Simulation summary

Sr2Cu3O5 in Cmmm, orthorhombic, calcium substituting for strontium (Ca(Sr)), sublattice concentration 1/8
functional: HISS
density of states within about 0.4 eV of the Fermi level: 0.205 states/eV per atom

Zr4FeRu3Co16 in P-43m, cubic
functional: PBEsol
volume: 12.4 Å³ per atom

CaMgF4 (001) surface in C2/c, monoclinic, film thickness 7.8 Å
functional: PBEsol
surface energy: 0.63 J/m²

NiAg2Zn5 (100) surface in I4/mmm, tetragonal, film thickness 8.0 Å
functional: r²SCAN
remark: doubtful
density of states within about 0.2 eV of the Fermi level: 0.286 states/eV per atom

BeCdSe2 (110) surface in I-42d, tetragonal, film thickness 6.0 Å
functional: SCAN
remark: doubtful: it includes the strain energy of another functional's geometry
surface energy: 0.46 J/m²

Li2BaSrSb2 (11-20) surface in P-3m1, trigonal, film thickness 12.1 Å
functional: HISS
calculated band gap: 1.72 eV

Y4SiSeS2 in P2/m, monoclinic, zirconium substituting for yttrium (Zr(Y)) (next to 3 S, 1 Se and 2 Si), sublattice concentration 1/16
functional: r2SCAN+SOC
remark: doubtful: it includes the strain energy of another functional's geometry
substitution energy: 1.21 eV

In6Al7 in R-3m, rhombohedral
functional: PBEsol
bulk modulus: 56 GPa

Cd3Hg2Te5 (100) surface in Imm2, orthorhombic, film thickness 6.9 Å
functional: r2SCAN+D3(BJ)
remark: doubtful: it includes the strain energy of another functional's geometry
surface energy: 0.34 J/m²

SrMg2Al2N4 in Cm, monoclinic
functional: PBEsol
volume: 12.3 Å³ per atom

CaZnGe in P63/mmc, (11-20) surface, 6.4 Å film
functional: HSE06
remark: doubtful: it includes the strain energy of another functional's geometry
surface energy: 1.14 J/m²

ScGaO3 in P63/mmc, hexagonal
functional: PBEsol
volume: 11.0 Å³ per atom

HfPt2Cu in I4/mmm, (100) surface, 7.9 Å film
functional: HSE06
work function: 4.56 eV

Cr2HfVN4 in R3m, (11-20) surface, 7.6 Å film
functional: r²SCAN
remark: doubtful
work function: 3.92 eV

Ni3Sn2Sb2 (010) surface in Cm, monoclinic, film thickness 8.1 Å
functional: GAM
density of states within about 0.2 eV of the Fermi level: 0.555 states/eV per atom

W2TiSi2C5 in P3m1, trigonal, gallium substituting for silicon (Ga(Si)) (site 2 of 2), sublattice concentration 1/8
functional: r²SCAN
substitution energy: 0.67 eV